First-principles data

- Ti2InSb3 [P-4m2]: r2SCAN resistivity times mean free path along worst axis 83.2 ×10⁻¹⁶ Ω m²
- Zr6IrZn [R-3]: r2SCAN resistivity times mean free path along worst axis 14.9 ×10⁻¹⁶ Ω m²
- Cu8As [I4/mmm, No. 139]: r2SCAN resistivity times mean free path along worst axis 10.6 ×10⁻¹⁶ Ω m²
- Y2Ni5Cu5 [Pmmm, No. 47]: r2SCAN resistivity times mean free path along worst axis 16.2 ×10⁻¹⁶ Ω m²
- TlFe2SnO6 [P1, No. 1]: r2SCAN+U resistivity times mean free path along worst axis 779 ×10⁻¹⁶ Ω m², spin polarisation of current -32 %
- Y3CoB7 [Cmcm]: r2SCAN resistivity times mean free path along worst axis 79.8 ×10⁻¹⁶ Ω m²
- NiRhPt [Cmcm, No. 63]: r2SCAN resistivity times mean free path along worst axis 9.08 ×10⁻¹⁶ Ω m², spin polarisation of current 17 %
- YRh2Zn2 [P4/mbm, No. 127]: r2SCAN resistivity times mean free path along worst axis 33.6 ×10⁻¹⁶ Ω m²